First-principles data

amorphous indium-zinc oxide (1:3 In:Zn), O atom (bonded to 4 Zn; 2.41 Å from the defect) at interstitial H (charge -1; as H on metal; nearest metals Zn at 1.7 Å, In at 1.9 Å, Zn at 2.6 Å, Zn at 2.8 Å and Zn at 3.2 Å); HSE06 on r2SCAN geometries (remark: such values missed their lab check; a learned potential made the glass; usually not the lowest form at this charge); nuclear quadrupole coupling constant C_Q of ¹⁷O: -1.25 MHz
amorphous indium-zinc oxide (5:1 In:Zn), O atom (bonded to 3 In; 2.91 Å from the defect) at an O vacancy holding one H (charge +1; as H on metal; the missing O was bonded to 4 In; nearest metals In at 2.2 Å, In at 2.3 Å, In at 2.5 Å, In at 2.7 Å and Zn at 2.9 Å); r2SCAN meta-GGA (remark: such values missed their lab check; a learned potential made the glass); nuclear quadrupole coupling constant C_Q of ¹⁷O: 6.12 MHz; quadrupolar asymmetry parameter η_Q: 0.75
amorphous multicomponent oxide with In, Ga and Zn cations in a mole ratio of 4:1:1, O atom (bonded to 2 In and 1 Ga at 1.79 to 2.10 Å), defect-free, quenched sample 2; r2SCAN meta-GGA (remark: such values missed their lab check; a learned potential made the glass); nuclear quadrupole coupling constant C_Q of ¹⁷O: 5.38 MHz; quadrupolar asymmetry parameter η_Q: 0.41
amorphous In-Ga-Zn oxide (In:Ga:Zn = 10:1:1), O atom (bonded to 3 In at 2.08 to 2.15 Å), defect-free, quenched sample 1; HSE06 on r2SCAN geometries (remark: such values missed their lab check; a learned potential made the glass); nuclear quadrupole coupling constant C_Q of ¹⁷O: 3.70 MHz